formula; case; method; Bader charge of the reacting Al atom at the transition state [e]; Bader charge of the reacting C atom at the transition state [e]; Bader charge of the reacting O atom at the transition state [e]; Bader charge of the reacting H atom at the transition state [e]
hydroxylated α-Al2O3(0001), with 15.3 bridging OH per nm²; "reaction O-AlMe(OiPr)* + H2O → O-Al(OH)(OiPr)* + CH4 (co-reactant's ligand exchange; following O-H* + AlMe2(OiPr) → O-AlMe(OiPr)* + CH4; the grafted Al is bonded to one O and one OH of the surface), 1.37 nm² cell"; r²SCAN+rVV10; 2.58; -0.57; -1.28; 0.49